Simulation summary

We ran HSE06 on intermetallic MnPtAg2 [P4/mmm] (at p = 2.5 GPa) and found that its N(E) within ~0.2 eV of E_F is 0.210 states/eV per atom, its spin polarisation near the Fermi level is -2.70 % and its maximum spin magnetic moment on a single atom is 4.571 μB.

When Ti5N4 [R-3m] is calculated with r2SCAN, the N(E) within ~0.2 eV of E_F is 0.636 states/eV per atom.

We ran r2SCAN on Hf5TaSiC3 [P3m1] and found that its N(E) within ~0.2 eV of E_F is 0.437 states/eV per atom.

We ran HSE06 on intermetallic In2AgAu3Sn3 [P3m1] ([11-20]–[0001] shear strain: +6.75%) (remark: doubtful) and found that its N(E) within ~0.2 eV of E_F is 0.278 states/eV per atom.

We ran LDA on intermetallic Sc5Ni [C2/m] (at p = 2 GPa) and found that its N(E) within ~0.2 eV of E_F is 1.379 states/eV per atom.

We ran r2SCAN on intermetallic SrAg4 [I4/mmm] ((100) biaxial strain, ε = +1.6%) and found that its N(E) within ~0.2 eV of E_F is 0.359 states/eV per atom, its strain energy is 1.060 meV per atom and its mean in-plane stress σ_∥ (positive = tensile) is 0.357 GPa.

When aluminum palladium telluride (AlPd6Te) [P4/mmm] is calculated with r2SCAN, the N(E) within ~0.2 eV of E_F is 0.514 states/eV per atom, the Hill shear modulus is 45.05 GPa, the Young's modulus (Voigt–Reuss–Hill average) is 123.5 GPa, the C11 is 208.6 GPa, the C12 is 138.8 GPa and the C13 is 136.2 GPa.

When hafnium zirconium molybdenum nitride (Hf2ZrMoN2) [Amm2] is calculated with AM05, the N(E) within ~0.2 eV of E_F is 0.494 states/eV per atom.

When ZrNi5Ag2 [I4/mmm] is calculated with PBEsol, the N(E) within ~0.2 eV of E_F is 0.594 states/eV per atom.

We ran BEEF-vdW on LaPdInGa2 [Imm2] and found that its N(E) within ~0.2 eV of E_F is 0.501 states/eV per atom.

We ran r2SCAN+SOC on tantalum iron phosphide (Ta6FeP2) [P-62m] ([1-100]–[11-20] shear strain: +3.38%) and found that its N(E) within ~0.2 eV of E_F is 0.636 states/eV per atom, its strain energy is 5.722 meV per atom and its shear stress is 3.517 GPa.

When ZrNb2Si2C5 [P3m1] is calculated with vdW-DF2, the N(E) within ~0.2 eV of E_F is 0.389 states/eV per atom.

We ran HSE06 on Fe5Zn4Si [P4/mmm] and found that its N(E) within ~0.2 eV of E_F is 0.313 states/eV per atom, its spin polarisation near the Fermi level is -27.10 % and its maximum spin magnetic moment on a single atom is 3.084 μB.

We ran rMS-RPBEl on HfSTe [R-3m] and found that its N(E) within ~0.2 eV of E_F is 0.186 states/eV per atom.

We ran WC on barium nickel platinum sulfide (Ba2NiPtS6) [P3m1] and found that its N(E) within ~0.2 eV of E_F is 0.116 states/eV per atom.

When intermetallic ScMnPd2 [P4/mmm] is calculated with MS1, the N(E) within ~0.2 eV of E_F is 0.436 states/eV per atom, the mean Fermi speed is 4.256 10⁵ m/s, the spin polarisation near the Fermi level is -76.19 % and the maximum spin magnetic moment on a single atom is 3.956 μB.

We ran SCAN+rVV10 on intermetallic Mn4IrPdNi2 [Cmmm] (at p = 10 GPa) and found that its N(E) within ~0.2 eV of E_F is 0.874 states/eV per atom, its spin polarisation near the Fermi level is 18.05 % and its maximum spin magnetic moment on a single atom is 3.213 μB.

When intermetallic In4Bi [P-3m1] ([0001]–[11-20] shear strain: +1.2%) is calculated with PBEsol, the N(E) within ~0.2 eV of E_F is 0.421 states/eV per atom, the strain energy is 0.162 meV per atom and the shear stress is 0.152 GPa.

We ran PBEsol on tin carbide (Sn4C5) [C2/m] and found that its N(E) within ~0.2 eV of E_F is 0.567 states/eV per atom, its Hill shear modulus is 53.52 GPa, its Young's modulus (Voigt–Reuss–Hill average) is 140.1 GPa, its polycrystalline Poisson's ratio ν (Hill average) is 0.308, its longitudinal wave speed c_L in a polycrystal is 5.348 km/s and its isotropic aggregate V_S is 2.815 km/s.

When NaSnTe2 [I4/mcm] is calculated with r2SCAN, the N(E) within ~0.2 eV of E_F is 0.251 states/eV per atom.

We ran HSE06 on Co3Sn2Sb [P4/mmm] (remark: doubtful) and found that its N(E) within ~0.2 eV of E_F is 0.280 states/eV per atom.

When intermetallic Hf6CoGa2 [P-62m] (at p = 12 GPa) is calculated with PBEsol, the N(E) within ~0.2 eV of E_F is 1.015 states/eV per atom.

When intermetallic TiTaMoCo [F-43m] is calculated with rSCAN, the N(E) within ~0.2 eV of E_F is 0.537 states/eV per atom and the mean Fermi speed is 3.219 10⁵ m/s.

We ran PBEsol+SOC on palladium silver fluoride (PdAgF4) [C2/m] and found that its N(E) within ~0.2 eV of E_F is 0.431 states/eV per atom.